Calculated properties

Compound, Symmetry, Case, Theory, Remark, Result, measured
Y3NiGa3Si2, P-62m, "(10-10) surface, film thickness 5.9 Å", PBEsol, -, DOS near EF (about ±0.2 eV) 0.343 states/eV per atom, -
TiRu2Al, P4/mmm, "(110) surface, 8.5 Å film", r2SCAN, -, DOS near EF (about ±0.2 eV) 0.582 states/eV per atom, -
Sc4Zr5, I4/mmm, "(100) surface, 9.5 Å film", r2SCAN+D3(BJ)+SOC, -, DOS near EF (about ±0.2 eV) 1.370 states/eV per atom, -
SrLa2Cu6, P6/mmm, -, r2SCAN+SOC, -, DOS near EF (about ±0.2 eV) 0.625 states/eV per atom, -
SrPt2Zn4, P42/mnm, "(100) surface, 11.5 Å film", HSE06, -, DOS near EF (about ±0.2 eV) 0.280 states/eV per atom, -
Y2Pt6Si, R-3m, "(0001) surface, film thickness 5.8 Å", r2SCAN+SOC, -, DOS near EF (about ±0.2 eV) 0.533 states/eV per atom, -
V2WSi2, -, "thin (100)-oriented layer, thickness t ≈ 10 Å (ordered-cell indices), Ta substitution at the outermost V sites", rev-vdW-DF2, -, DOS near EF (about ±0.2 eV) 0.655 states/eV per atom, -
CoPt3, R-3m, -, HSE12s, -, DOS near EF (about ±0.2 eV) 0.447 states/eV per atom; DOS spin polarization near EF -0.27 %; largest atomic spin magnetic moment 2.489 μB, "CoPt3 (Cu3Au type, Pm-3m): ordered moment 1.64 μB (for Co, atomically ordered)"
Au2Cu, I4/mmm, "(001) surface, 17.2 Å film", HSEsol+SOC, doubtful, DOS near EF (about ±0.2 eV) 0.251 states/eV per atom, -
AgSb2Te4, R-3m, "nanosheet, 1-layer", PBEsol+D3(BJ), -, DOS near EF (about ±0.2 eV) 0.466 states/eV per atom, -
PtInF6, C2/m, "nanosheet, 1-layer", MVS, "doubtful: the average over energy may be far from the value at the Fermi level itself, and can even change the other way", DOS near EF (about ±0.2 eV) 0.651 states/eV per atom, -
ScRu2P2, I4/mmm, "(100) surface, film thickness 7.9 Å", LDA, -, DOS near EF (about ±0.2 eV) 0.528 states/eV per atom, -
Sr3RuC4, C2/m, "(010) surface, 7.5 Å film", HSE06, -, DOS near EF (about ±0.2 eV) 0.279 states/eV per atom, -
CaMn2NP, -, "thin (100)-oriented layer, ≈7-Å-thick layer, indices in the ordered crystal's lattice basis", PBEsol, -, DOS near EF (about ±0.2 eV) 0.648 states/eV per atom; DOS spin polarization near EF -2.40 %; largest atomic spin magnetic moment 1.920 μB, -
Sr2Ir, -, "(110) film, about 8 Å thick, with Pt for the outermost Ir", PBEsol, doubtful, DOS near EF (about ±0.2 eV) 0.580 states/eV per atom, -
Cu7Al3, C2/m, "(100) surface, 6.4 Å film", HISS, doubtful, DOS near EF (about ±0.2 eV) 0.311 states/eV per atom, -
RuCo2CuAl4, I4/mmm, "(100) surface, 3.9 Å film", PBEsol+SOC, doubtful, DOS near EF (about ±0.2 eV) 0.978 states/eV per atom, -
MnRu5Ga4, P4/mmm, "(110) surface, 8.4 Å film", r2SCAN, doubtful, DOS near EF (about ±0.2 eV) 0.797 states/eV per atom; DOS spin polarization near EF -7.23 %; largest atomic spin magnetic moment 3.856 μB, -
Sr2Ni2Sn2N, C2/m, "(010) surface, 10.4 Å film", HSE06, -, DOS near EF (about ±0.2 eV) 0.304 states/eV per atom, -
Zr2SSeTe2, Pm, "sheet, 3 layers", r2SCAN+rVV10+SOC, -, DOS near EF (about ±0.2 eV) 0.143 states/eV per atom, -
Sc4AgZn, P4/mmm, -, BLYP, -, DOS near EF (about ±0.2 eV) 1.760 states/eV per atom, -
HfTiSSe3, C2/m, "nanosheet, 1-layer", rVV10, -, DOS near EF (about ±0.2 eV) 0.158 states/eV per atom, -
CaYPt2, Fm-3m, "(110) surface, film thickness 4.9 Å", TM, doubtful, DOS near EF (about ±0.2 eV) 0.693 states/eV per atom, -
TiTa2Nb2, C2/m, "(110) surface, 13.0 Å film", HSE06, -, DOS near EF (about ±0.2 eV) 0.985 states/eV per atom, -
Y4CoPd, C2/c, "(001) surface, film thickness 7.6 Å", LDA, -, DOS near EF (about ±0.2 eV) 1.097 states/eV per atom, -
CoPd2, C2/m, "(100) surface, 9.7 Å film", HSE06, -, DOS near EF (about ±0.2 eV) 0.290 states/eV per atom; DOS spin polarization near EF -22.17 %; largest atomic spin magnetic moment 2.500 μB, -
RuIrCu, P4/nmm, "(110) surface, film thickness 7.6 Å", PBEsol, -, DOS near EF (about ±0.2 eV) 0.976 states/eV per atom, -
ScRu4Sn6, I-42m, "(001) surface, 9.8 Å film", r2SCAN+D3(BJ), -, DOS near EF (about ±0.2 eV) 0.628 states/eV per atom, -
Ti6C2O, P4_2/mnm, "(001) surface, film thickness 13.7 Å", r2SCAN, -, DOS near EF (about ±0.2 eV) 0.697 states/eV per atom, -
BaIrAs2, Cmcm, -, r2SCAN+D3(BJ)-ATM+SOC, -, DOS near EF (about ±0.2 eV) 0.378 states/eV per atom, -
TaAlB, Cmcm, -, r2SCAN+SOC, -, DOS near EF (about ±0.2 eV) 0.314 states/eV per atom, -
Y2ZrSb3, I4/mmm, "(001) surface, film thickness 9.0 Å", HSE06, -, DOS near EF (about ±0.2 eV) 0.285 states/eV per atom, -